Computed values

Within r2SCAN+U, with HSE06's ε∞, Rh2O3(II)-type Fe₂O₃ (space group Pbcn) is found to have a highest vibration at Γ, with the longitudinal shift of 670 cm⁻¹ and a largest principal refractive index of 2.60. Cd2Zn2SeS3 (space group C2) was studied in perturbation theory (r2SCAN), where its electronic permittivity, as AMSET was given it equals 5.7. the LiMg₃Zn(151) surface (space group Cmcm) was studied in r²SCAN, where its surface energy equals 0.8 J/m². RbAlF4 (space group Pmmn) (temperature: 300) was studied in Boltzmann equation in the hybrid HSE06, where its mean lattice thermal conductivity at 300 K by the Boltzmann equation in HSE06 equals 2.79 W/(m K), its lattice thermal conductivity in its worst direction at 300 K by the Boltzmann equation in HSE06 equals 0.82 W/(m K), its ratio of the best direction's lattice thermal conductivity to the worst's at 300 K by the Boltzmann equation in HSE06 equals 4.63, its mean width of the phonons, as a share of their frequency, at 300 K by the Boltzmann equation in HSE06 equals 6.13 % and its share of the lattice thermal conductivity that is tunnelling between modes at 300 K by the Boltzmann equation in HSE06 equals 21.76 %.